Formula & Space group & System & Functional & Remark & Formation energy E$_{f}$ [eV] \\
\hline
Zr$_{2}$InC MAX phase & - & neutral zirconium vacancy, pure-element reservoirs, 32-atom supercell & PBE & doubtful: it includes the strain energy of another functional's geometry & 5.23 \\
InAl2PAs2 & Imm2 & neutral Al-on-As antisite (next to 4 Al), 30-atom cell, from the pure elements & PBE & - & 3.65 \\
monoclinic WTiMo₂Te₈ & Cm & neutral native W interstitial, 24-atom supercell, referenced to the pure elements & rVV10 & - & 1.83 \\
HfWS$_{2}$Se$_{2}$ & No. 156 & neutral selenium vacancy (next to 3 W), pure-element reservoirs, 24-atom supercell & PET-MAD-S 1.6 (machine-learned potential) & doubtful: it includes the strain energy of another functional's geometry & 3.94 \\
In$_{4}$PAs$_{3}$ & No. 160 & neutral arsenic vacancy (site 3 of 3), pure-element reservoirs, 32-atom supercell & PBEsol & - & 2.33 \\
tin lead selenide Sn$_{3}$PbSe$_{4}$ & No. 221 & neutral selenium vacancy (next to 6 Sn), pure-element reservoirs, 32-atom supercell & PET-OMat-S (machine-learned potential) & - & 2.16 \\
Ge$_{3}$Si$_{2}$C$_{3}$ & No. 156 & neutral interstitial oxygen, pure-element reservoirs, 32-atom supercell & PBE & - & -1.46 \\
La4Se3O4 & Amm2 & neutral La vacancy (site 1 of 3), 33-atom cell, from the pure elements & LDA & doubtful: it includes the strain energy of another functional's geometry & 10.33 \\
HfZrS3Te & P3m1 & neutral S vacancy (site 2 of 3), 24-atom cell, from the pure elements & PBE+D3(BJ) & - & 4.01 \\
indium gallium phosphide InGa$_{2}$P$_{3}$ & No. 119 & neutral interstitial oxygen, pure-element reservoirs, 30-atom supercell & PBEsol & - & -1.39 \\
hafnium niobium molybdenum nitride Hf$_{2}$NbMoN$_{4}$ & No. 187 & neutral nitrogen vacancy (next to 3 Hf and 3 Nb), pure-element reservoirs, 32-atom supercell & PBE & doubtful: it includes the strain energy of another functional's geometry & 3.15 \\
NiSi$_{3}$P$_{4}$ & No. 121 & neutral nickel on the silicon site (site 2 of 2), pure-element reservoirs, 32-atom supercell & PBEsol & - & 0.04 \\
zirconium titanium nitride ZrTiN$_{2}$ & No. 123 & neutral nitrogen vacancy (next to 4 Ti and 2 Zr), (001) biaxial strain ε = +1.5%, 32-atom cell, relative to the pure elements & r2SCAN & doubtful: it includes the strain energy of another functional's geometry & 3.06 \\
HgZnSSe & No. 160 & neutral mercury vacancy, pure-element reservoirs, 28-atom supercell & PBEsol & - & 1.23 \\
indium gold oxide InAu$_{7}$O$_{4}$ & No. 12 & neutral interstitial oxygen, pure-element reservoirs, 36-atom supercell & MACE-MPA-0 (machine-learned potential) & - & -1.74 \\
HfZr3N4 & Pm-3m & neutral Hf-on-Zr antisite, 32-atom cell, from the pure elements & MACE-MPA-0 (machine-learned potential) & - & -0.21 \\
yttrium scandium indium nitride YScInN$_{3}$ & No. 156 & neutral interstitial nitrogen, pure-element reservoirs, 24-atom supercell & MACE-MPA-0 (machine-learned potential) & - & 2.56 \\
WMoSe3Te & P3m1 & neutral Se vacancy (site 1 of 3), 24-atom cell, from the pure elements & r²SCAN+rVV10 & - & 3.45 \\
ScHfFe$_{4}$ intermetallic & No. 216 & neutral scandium on the iron site, pure-element reservoirs, 24-atom supercell & MACE-MPA-0 (machine-learned potential) & - & 2.00 \\
InGa2Al2As5 & Cm & neutral Al vacancy (site 1 of 2), 30-atom cell, from the pure elements & MACE-MPA-0 (machine-learned potential) & - & 3.25 \\
NaZn$_{13}$ intermetallic & No. 226 & neutral zinc vacancy (10-fold site), 28-atom supercell, Zn-rich conditions & MACE-MPA-0 (machine-learned potential) & - & 0.56 \\
Ni$_{2}$P (dinickel phosphide) & No. 157 & neutral nickel vacancy (11-fold site), 27-atom supercell, P-rich conditions & PBE & - & -0.24 \\
antifluorite diiridium phosphide & - & neutral interstitial oxygen, 24-atom supercell, P-rich conditions & MACE-MPA-0 (machine-learned potential) & - & 2.45 \\
Mg$_{4}$S$_{2}$SeTe & No. 65 & neutral sulfur vacancy, pure-element reservoirs, 32-atom supercell & PBE & - & 3.96 \\
GeSi$_{15}$ & No. 38 & neutral silicon vacancy (site 3 of 8), 32-atom supercell, Si-rich conditions & PBEsol & - & 3.07 \\
In3P2As & P3m1 & neutral P vacancy (site 2 of 2), 24-atom cell, from the pure elements & SevenNet-l3i5 (machine-learned potential) & - & 2.16 \\
hafnium tantalum germanide HfTa$_{2}$Ge$_{6}$ & No. 21 & neutral germanium vacancy (next to 5 Ge, 3 Hf and 2 Ta), pure-element reservoirs, 36-atom supercell & PET-OMat-S (machine-learned potential) & - & 1.46 \\
RuNiAl$_{2}$ intermetallic & No. 123 & neutral ruthenium on the nickel site, pure-element reservoirs, 32-atom supercell & MACE-MPA-0 (machine-learned potential) & - & 0.01 \\
GeSc$_{2}$SeTe$_{3}$ & - & neutral germanium vacancy in a sheet, pure-element reservoirs, 28-atom supercell & LDA & doubtful: it includes the strain energy of another functional's geometry & 1.84 \\
rock-salt ZrN & Fm-3m & neutral Zr vacancy, 32-atom cell, Zr-rich & r2SCAN & - & 2.89 \\
hafnium tantalum nitride HfTaN$_{2}$ & No. 187 & neutral interstitial nitrogen, pure-element reservoirs, 36-atom supercell & r2SCAN & doubtful: two programs disagree under PBEsol & 3.35 \\
GaAl$_{2}$P$_{2}$As & No. 156 & neutral arsenic on the gallium site, pure-element reservoirs, 24-atom supercell & PBEsol & doubtful & 2.05 \\